First-principles data

ZnIn2GeN4 (space group I-42m) by r²SCAN's bands fitted to HSE06's (with spin-orbit coupling) -> HSE06+SOC band gap of the bands used 1.69 eV
RaMg$_{2}$Sb$_{2}$O$_{8}$ (space group R-3) by r2SCAN meta-GGA -> B$_{0}$ 51 GPa
TbHoFe$_{4}$ (space group F-43m) by r²SCAN+DMFT at 600 K with a fixed double counting, paramagnetic, from the conductivity under 0.5 eV -> ħω_p (DMFT, σ(ω) integrated from 0 to 0.5 eV) 4.31 eV
GaAlP$_{2}$ (space group P-4m2) by B3LYP (remark: without LO-TO splitting) -> highest-frequency Γ mode without LO–TO splitting 427 cm⁻¹
GdMo$_{2}$SiC (space group Cmcm) by r2SCAN meta-GGA -> formation energy from the elements -0.46 eV/atom
Mn$_{4}$RuAl$_{5}$ (space group P4/m) by r²SCAN+DMFT at 600 K with a fixed double counting, paramagnetic, with an assumed rate for phonons -> dc resistivity ρ at T = 600 K (DMFT) 142 μΩ-cm, thermoelectric power calculated within DMFT at 600 K -2.7 μV K⁻¹
DyNi₆Si₄ (space group P6̄m2, No. 187) by r2SCAN meta-GGA -> B$_{0}$ 188 GPa
CaPdBN (space group P4/nmm) by r2SCAN meta-GGA -> 300 K resistivity of 8-nm-wide square nanowires from r2SCAN, corrected for spin-orbit interaction where applicable 143.1 μΩ-cm, Drude relaxation time at room temperature (r2SCAN, with any spin-orbit correction) 16.2 fs, phonon-limited resistivity at 77 K from the Ziman formula (r2SCAN, including any spin-orbit correction) 8.20 μΩ-cm, unscreened plasma frequency ω$_{p}$ from the r²SCAN functional 1.52 eV, d ln ρ$_{e}$-ph/dT at room temperature (r2SCAN, SOC-corrected where applicable) 0.447 % per K, resistivity anisotropy ρ$_{max}$/ρ$_{min}$ (r2SCAN, with any spin-orbit correction) 4.44
AgTe$_{2}$ (space group Pa-3) by r²SCAN+rVV10 -> formation energy from the elements -0.03 eV/atom
Ba$_{2}$Pd$_{7}$ (space group R-3m) by r2SCAN meta-GGA -> calculated E$_{gap}$ 0.00 eV
NaCr$_{2}$Te$_{4}$ (space group P2/m), gap: HSE06, wavelength: 248, period: 100, width: 30, height: 150 by an index that was given by hand (remark: with an index that was given by hand) -> extinction ratio of the wire grid at 248 nm 22.1 dB, WGP transmittance at 248 nm 44 %, refractive index n of the film at 248 nm 1.64, film extinction coefficient at 248 nm 1.92
RhGeS (space group P21/c) by r2SCAN meta-GGA -> volume 16.5 Å3/atom